First-principles data

## O1-nickel dioxide (P-3m1, No. 164), shear strain of +2.4% between the [1-100] and [0001] directions
r²SCAN+D3(BJ) results
energy relative to the unstrained cell: 0.166 meV/atom
shear stress: 0.216 GPa

## wurtzite ZnS (P63mc), -2.4% uniaxial strain along [11-20], other dimensions held
PBEsol results
energy relative to the unstrained cell: 4.870 meV/atom
uniaxial stress, positive in tension: -3.177 GPa

## Ga2AlP3 (P3m1), -1% biaxial strain in the (0001) plane
PBEsol results
energy relative to the unstrained cell: 2.703 meV/atom
mean in-plane stress, positive in tension: -2.000 GPa

## M'-type yttrium tantalate, -1% (010) biaxial strain
PBEsol results
energy relative to the unstrained cell: 2.701 meV/atom
mean in-plane stress, positive in tension: -3.628 GPa

## beta-aluminum titanate, (100)-plane biaxial strain: +1.5%, cell clamped out of plane
r2SCAN results
energy relative to the unstrained cell: 5.732 meV/atom
mean in-plane stress, positive in tension: 5.790 GPa

## GaAlBAs3 (P3m1, No. 156), -1.5% (0001) biaxial strain
r2SCAN results
energy relative to the unstrained cell: 5.300 meV/atom
mean in-plane stress, positive in tension: -2.913 GPa

## Cd2Zn3S2Se3 (Imm2), +1.5% biaxial strain in the (001) plane
LDA results
energy relative to the unstrained cell: 2.184 meV/atom
mean in-plane stress, positive in tension: 1.017 GPa

## GaAl3N3As (Pm, No. 6), under uniaxial strain of -0.8% in the [100] direction
HSE06 results
energy relative to the unstrained cell: 0.673 meV/atom
uniaxial stress, positive in tension: -2.020 GPa

## MgCd2HgS4 (I-42m), +1% biaxial strain in the (001) plane
PET-OMat-S (machine-learned potential) results
energy relative to the unstrained cell: 0.760 meV/atom
mean in-plane stress, positive in tension: 0.472 GPa

## rhombohedral barium bismuthate, shear strain of +3.38% between the [1-100] and [0001] directions
r2SCAN results
remark: doubtful: the cells may differ in a second way, such as a distortion that only some of them made, so their differences needn't come from the stated change
energy relative to the unstrained cell: 1.530 meV/atom
shear stress: 1.348 GPa

## MgTiIrGa (F-43m, No. 216), under uniaxial strain of -1% in the [111] direction
SevenNet-l3i5 (machine-learned potential) results
energy relative to the unstrained cell: 1.097 meV/atom
uniaxial stress, positive in tension: -2.364 GPa

## lithium iodide (LiI) (P-3m1, No. 164), under uniaxial strain of +1% in the [1-100] direction
rVV10 results
energy relative to the unstrained cell: 0.106 meV/atom
uniaxial stress, positive in tension: 0.107 GPa

## Al5As3Sb2 (Imm2), +1% biaxial strain in the (001) plane
r2SCAN results
energy relative to the unstrained cell: 1.629 meV/atom
mean in-plane stress, positive in tension: 1.020 GPa

## orthorhombic cesium lead bromide (Pnma, No. 62), under uniaxial strain of -0.8% in the [001] direction
LDA results
energy relative to the unstrained cell: 0.179 meV/atom
uniaxial stress, positive in tension: -0.212 GPa

## RhGaS (Pmn2_1, No. 31), under uniaxial strain of +1% in the [010] direction
rMS-RPBEl results
energy relative to the unstrained cell: 0.784 meV/atom
uniaxial stress, positive in tension: 1.531 GPa

## GaAl3AsSb3 (P3m1, No. 156), uniaxially strained by +2.4% along [0001], zero transverse strain
r2SCAN results
energy relative to the unstrained cell: 6.138 meV/atom
uniaxial stress, positive in tension: 2.887 GPa